Calculated properties

triclinic Al$_4$Si$_2$SeS (P1) by HSE06 => ΔH$_f$ -0.4 eV atom⁻¹
TiBiO3 (R-3c) by r2SCAN => ΔH$_f$ -2.2 eV atom⁻¹
rhombohedral silver bismuth sulfide (R3m) by RPA@r2SCAN (remark: doubtful: it includes the strain energy of another functional's geometry) => ΔH$_f$ -0.2 eV atom⁻¹; vs measured: AgBiS2 (phase not stated): formation enthalpy -118.6 kJ/mol (298 K, EMF)
In2BiP (P-4m2) by PBEsol => ΔH$_f$ 0.0 eV atom⁻¹
tetragonal IrFe$_3$ (P4/mmm) by HSE06 (remark: doubtful: it includes the strain energy of another functional's geometry) => ΔH$_f$ -0.3 eV atom⁻¹
Ga5Al2P3Sb4 (R3m) by PBEsol => ΔH$_f$ -0.2 eV atom⁻¹
monoclinic AuCoBa$_4$ (C2/m) by r2SCAN => ΔH$_f$ 0.0 eV atom⁻¹
BeZnSi2P4 (Aem2) by vdW-DF3-opt1 (remark: doubtful: it includes the strain energy of another functional's geometry) => ΔH$_f$ -0.3 eV atom⁻¹
tetragonal SnPb$_2$SiP$_4$ (I-4) by r2SCAN => ΔH$_f$ 0.0 eV atom⁻¹
orthorhombic GaAl$_2$P$_3$ (Immm) by PET-OMat-S (machine-learned potential) => ΔH$_f$ -0.2 eV atom⁻¹
C2H4Bi4 (Cc) by PBEsol+D3 (remark: doubtful: it includes the strain energy of another functional's geometry) => ΔH$_f$ 0.3 eV atom⁻¹
rhombohedral ZnRh$_4$Zr$_2$Sc (R-3m) by LDA (remark: doubtful: it includes the strain energy of another functional's geometry) => ΔH$_f$ -0.8 eV atom⁻¹